Computed values

- wurtzite aluminum nitride [P6_3mc], Ni(Al) center, charge +1, spin 1, about C3v symmetry, nucleus: Ni with 4 N at 1.89 to 1.93 Å, part of the defect and with the most spin: HSE06 (remark: transition-metal guests' couplings missed their lab check; may be spin-contaminated; the orbital term is left out, and may be large) ⁶¹Ni anisotropic hyperfine coupling (A_∥ − A_iso)/2 27.0 MHz
- C [Fd-3m], Ni on C's site, charge 0, spin 1, about C3v symmetry, nucleus: Ni with 4 C at 1.76 to 1.77 Å, part of the defect and with the most spin: DD-PBE0 on HSE06 geometries (remark: transition-metal guests' couplings missed their lab check; the orbital term is left out, and may be large) ⁶¹Ni anisotropic hyperfine coupling (A_∥ − A_iso)/2 40.3 MHz